We ran HSE06 on the (010) surface of HgZnSe2 (Cm) (4.1 Å film) and found that its calculated smallest direct gap is 2.461 eV.
When Ga at the Al position (site 3 of 3) in Al₅Co₆Fe (C2/m) (1 of 15 replaced) is calculated with MACE-MPA-0 (machine-learned potential), the substitution energy is 0.60 eV.
We ran PBEsol on the InNiCoHf(110) surface (F-43m) (d_slab = 4.4 Å) and found that its surface energy is 1.71 J/m2.
We ran N12 on Sr at the Cs position in Hg₃Cs₂I₈ (P1) (1 of 4 replaced) (remark: doubtful: it includes the strain energy of another functional's geometry) and found that its substitution energy is -0.13 eV.